DFT results

Formula	Symmetry	Theory	Voigt–Reuss–Hill shear modulus [GPa]	VRH-averaged elastic modulus E [GPa]	Elastic stiffness coefficient c11 [GPa]	Elastic stiffness coefficient c12 [GPa]	Elastic stiffness coefficient c13 [GPa]	Elastic stiffness coefficient c33 [GPa]
rhombohedral AgAl2Ni	R3m	PET-OMat-S (machine-learned potential)	39.26	104.6	146.9	85.75	69.28	196.3